formula, symmetry, system, method, remark, result
wurtzite zinc oxide, "P63mc, hexagonal", "copper–vacancy complex (Cu_{Zn}–V_{Zn}), charge 0, spin 3/2, about C1 symmetry, nucleus: O with 3 Zn at 2.00 to 2.01 Å, 3.89 Å from the atom with the most spin", HSE06, sensitive to the k-mesh, isotropic hyperfine interaction with the oxygen-17 nucleus -18.6 MHz; anisotropic ¹⁷O hyperfine coupling constant b (A∥ = a + 2b) -42.4 MHz; oxygen-17 quadrupole coupling constant (QCC) -13.3 MHz; η_Q 0.01; site spin magnetisation (Voronoi-cell integration) 0.861 electrons; integrated s spin density inside the atomic PAW sphere 0.013 electrons
alpha-quartz SiO2, P3221, "interstitial Si, charge +3, spin 1/2, about C1 symmetry, nucleus: O with 2 Si at 1.60 to 1.62 Å, 3.28 Å from the atom with the most spin", PBEsol on HSE06 geometries, this charge is never the stable one, isotropic hyperfine interaction with the oxygen-17 nucleus -6.79 MHz; anisotropic ¹⁷O hyperfine coupling constant b (A∥ = a + 2b) -2.21 MHz; oxygen-17 quadrupole coupling constant (QCC) -4.92 MHz; site spin magnetisation (Voronoi-cell integration) 0.020 electrons
beta-gallium oxide, "C2/m, monoclinic", "iron substituting for gallium (Fe_{Ga}), charge 0, spin 5/2, on the Ga site with 6 O at a mean 2.00 Å, about Cs symmetry, nucleus: O with 2 Ga at 1.83 Å and 1 Fe at 1.96 Å, 1.96 Å from the atom with the most spin", PBEsol on HSE06 geometries, -, isotropic hyperfine interaction with the oxygen-17 nucleus -16.9 MHz; anisotropic ¹⁷O hyperfine coupling constant b (A∥ = a + 2b) -1.49 MHz; oxygen-17 quadrupole coupling constant (QCC) 5.45 MHz; site spin magnetisation (Voronoi-cell integration) 0.144 electrons
monoclinic hafnium oxide, "P21/c, monoclinic", "ruthenium interstitial (Ru_{i}), charge +3, spin 1/2, about Ci symmetry, nucleus: O with 1 Ru at 1.98 Å and 3 Hf at 2.19 to 2.22 Å, 1.98 Å from the atom with the most spin, mean of 2 alike", r2SCAN on HSE06 geometries, in a test radical the isotropic part was over 25% off the all-electron value, isotropic hyperfine interaction with the oxygen-17 nucleus -9.57 MHz; anisotropic ¹⁷O hyperfine coupling constant b (A∥ = a + 2b) -11.8 MHz
InGaZnO4, P2/m, "Sn on In's site next to Zn on Ga's site, Ga and Zn ordered in rows, charge +1, spin 1/2, on the In site with 6 O at a mean 2.19 Å, about Cs symmetry, nucleus: O with 3 Zn at 1.97 to 1.98 Å and 1 Ga at 2.00 Å, 2.61 Å from the atom with the most spin", DD-PBE0 on HSE06 geometries, -, isotropic hyperfine interaction with the oxygen-17 nucleus -11.2 MHz; anisotropic ¹⁷O hyperfine coupling constant b (A∥ = a + 2b) -14.3 MHz; oxygen-17 quadrupole coupling constant (QCC) -1.98 MHz; site spin magnetisation (Voronoi-cell integration) 0.080 electrons
monoclinic zirconia, "P21/c, monoclinic", "carbon substituting for oxygen (C_{O}), charge +2, spin 1, on the O site with 3 Zr at a mean 2.09 Å, about C1 symmetry, nucleus: O with 4 Zr at 2.13 to 2.32 Å, 2.58 Å from the atom with the most spin", HSE06, this charge is never the stable one; the ground state is unsure, isotropic hyperfine interaction with the oxygen-17 nucleus -11.2 MHz; anisotropic ¹⁷O hyperfine coupling constant b (A∥ = a + 2b) -2.87 MHz; oxygen-17 quadrupole coupling constant (QCC) -0.99 MHz; η_Q 0.53; site spin magnetisation (Voronoi-cell integration) 0.040 electrons; integrated s spin density inside the atomic PAW sphere 0.003 electrons
sapphire (alumina), -, "oxygen–oxygen complex (O_{i}–O_{i}), charge +1, spin 1/2, about C1 symmetry, nucleus: O with 1 O at 1.33 Å and 2 Al at 1.82 to 2.16 Å, 1.33 Å from the atom with the most spin", DD-PBE0 on HSE06 geometries, -, isotropic hyperfine interaction with the oxygen-17 nucleus -29.0 MHz; anisotropic ¹⁷O hyperfine coupling constant b (A∥ = a + 2b) -51.0 MHz; oxygen-17 quadrupole coupling constant (QCC) -15.9 MHz; site spin magnetisation (Voronoi-cell integration) 0.258 electrons
bixbyite indium oxide, "Ia-3, cubic", "calcium substituting for indium (Ca_{In}), charge +1, spin 1, on the In site with 6 O at a mean 2.18 Å, about Ci symmetry, nucleus: O with 2 In at 2.15 to 2.23 Å and 1 Ca at 2.37 Å, with the most spin, mean of 2 alike", PBEsol on HSE06 geometries, "a lower, rearranged state exists", isotropic hyperfine interaction with the oxygen-17 nucleus -9.36 MHz; anisotropic ¹⁷O hyperfine coupling constant b (A∥ = a + 2b) -36.4 MHz; oxygen-17 quadrupole coupling constant (QCC) -7.86 MHz; site spin magnetisation (Voronoi-cell integration) 0.495 electrons